When Sb at the Pb position in trigonal Pb2Ag5O6 in P-31m (1/4 substitution) is calculated with DFT-LDA (remark: doubtful: it includes the strain energy of another functional's geometry), the substitution energy is -0.7 eV.
We ran DFT (PBE) on the (11-20) surface of Ga2AlAs3 in P3m1 (8.1 Å film) and found that its mean distance to the nearest neighbour is 2.472 Å, its distance between the film's outermost nuclei is 6.641 Å and its shortest distance between two atoms is 2.450 Å.